mBEEF predicts that the (110) surface of LiNi2Si (space group Fm-3m) (9.7 Å film) (remark: doubtful: it includes the strain energy of another functional's geometry) has a surface energy of 1.46 J/m^2.
SevenNet-0 (machine-learned potential) gives the Ni3Ru5(11-20) surface (space group P-6m2) (t_film = 5.3 Å) a surface energy of 2.62 J/m^2.
PET-OMat-S+D3(BJ) (machine-learned potential) predicts that the Li2HCl(11-20) surface (space group R-3m) (t_film = 11.6 Å) has a surface energy of 0.48 J/m^2.
r2SCAN meta-GGA gives the Y6SiTe3S2(100) surface (space group C2/m) (t_film = 10.0 Å) a surface energy of 1.24 J/m^2.
HSE06 hybrid DFT predicts that the Pt3Te8(0001) surface (space group R-3) (t_film = 7.2 Å) (remark: doubtful: it includes the strain energy of another functional's geometry) has a surface energy of 0.31 J/m^2.
PET-MAD-S 1.6 (machine-learned potential) gives the (100) surface of In4GaP2As3 (space group C2) (9.3 Å film) a surface energy of 0.94 J/m^2.
r2SCAN meta-GGA gives the ordered In0.5Ga0.5O(10-10) surface (space group R-3m) (t_film = 4.3 Å) a surface energy of 1.10 J/m^2.
MS0 predicts that the AlCuPd2(100) surface (space group I4/mmm) (t_film = 6.0 Å) (remark: doubtful: it includes the strain energy of another functional's geometry) has a surface energy of 1.76 J/m^2.
vdW-DF predicts that the PbBa2F6(001) surface (space group Immm) (t_film = 19.2 Å) (remark: doubtful: it includes the strain energy of another functional's geometry) has a surface energy of 0.63 J/m^2.
r2SCAN meta-GGA gives the Nb(001) surface (space group Cccm) (t_film = 7.2 Å) a surface energy of 2.11 J/m^2. Measurements on Nb (Im-3m) find a mean surface energy of 2.1 J/m² (high temperature, printed temperature unit doubtful).
DFT (PBEsol) predicts that the (100) surface of Hf2TaNbGe2 (space group Immm) (7.6 Å film) has a surface energy of 2.53 J/m^2.
DFT (PBEsol) predicts that the BiCuBaTe3(010) surface (space group P21/m) (t_film = 4.4 Å) has a surface energy of 0.35 J/m^2.
r2SCAN meta-GGA gives the (11-20) surface of GaBNP (space group P3m1) (7.9 Å film) a surface energy of 1.10 J/m^2.
MACE-MPA-0 (machine-learned potential) predicts that the MoZr5(110) surface (space group P4/mmm) (t_film = 7.0 Å) has a surface energy of 1.53 J/m^2.
MACE-MPA-0 (machine-learned potential) predicts that the Mn2YGeSi(100) surface (space group I4mm) (t_film = 3.9 Å) has a surface energy of 1.69 J/m^2.
r2SCAN meta-GGA predicts that the (010) surface of NaO (space group Immm) (9.7 Å film) has a surface energy of 0.57 J/m^2.
HSE06 hybrid DFT gives the Ni2BaGe(10-10) surface (space group P63/mmc) (t_film = 10.7 Å) (remark: doubtful: it includes the strain energy of another functional's geometry) a surface energy of 1.11 J/m^2.
PET-MAD-S 1.6 (machine-learned potential) gives the (100) surface of BaAuAl2Ge (space group I4mm) (13.3 Å film) a surface energy of 0.99 J/m^2.
DFT (PBEsol) gives the ordered In0.25Ga0.75P0.5As0.5(010) surface (space group Cm) (t_film = 6.0 Å) a surface energy of 0.76 J/m^2.
DFT (PBEsol) gives the HgCaBr2(11-20) surface (space group R-3m) (t_film = 6.2 Å) a surface energy of 0.25 J/m^2.
HSEsol predicts that the (110) surface of Ni5Ga4Al (space group P4/mmm) (4.1 Å film) (remark: doubtful: it includes the strain energy of another functional's geometry) has a surface energy of 1.62 J/m^2.
DFT (PBEsol) predicts that the (010) surface of Pb2SnSe3 (space group Cmmm) (9.1 Å film) has a surface energy of 0.30 J/m^2.
MACE-MPA-0 (machine-learned potential) gives the Mn3Ta2Hf(110) surface (space group P4/mmm) (t_film = 4.3 Å) a surface energy of 2.23 J/m^2.
MACE-MPA-0 (machine-learned potential) predicts that the (001) surface of Co5Ga6 (space group Immm) (6.0 Å film) has a surface energy of 1.42 J/m^2.
r2SCAN meta-GGA gives the Mn2CrSrF8(100) surface (space group Cmmm) (t_film = 7.0 Å) (remark: not the ground state) a surface energy of 0.40 J/m^2.
DFT (PBEsol) gives the Fe4TaHf5(110) surface (space group P4/mmm) (t_film = 4.4 Å) a surface energy of 2.16 J/m^2.
DFT (PBEsol) gives the Ni5As2(010) surface (space group Ibam) (t_film = 11.2 Å) a surface energy of 1.78 J/m^2.
PET-OMAD-S (machine-learned potential) predicts that the In3CuRh2La3(10-10) surface (space group P-62m) (t_film = 6.5 Å) has a surface energy of 1.03 J/m^2.
r2SCAN meta-GGA gives the CoSc2SiGe(010) surface (space group C2/m) (t_film = 5.9 Å) a surface energy of 2.08 J/m^2.
DFT (PBEsol) gives the (110) surface of TiTa2Te4 (space group C2/m) (6.9 Å film) a surface energy of 0.83 J/m^2.
DFT (PBEsol) predicts that the (010) surface of TaNbN (space group P21/m) (7.7 Å film) has a surface energy of 3.00 J/m^2.
optB86b-vdW predicts that the Ga2MgTe4(101) surface (space group I-42m) (t_film = 21.4 Å) (remark: doubtful: it includes the strain energy of another functional's geometry) has a surface energy of 0.44 J/m^2.